compound  system  theory  longest distance from Al to its first shell of neighbours [Å]  strain normal to the (001) plane [%]
eta2-CuAl  +3% (001) biaxial strain  r²SCAN  3.103  -1.753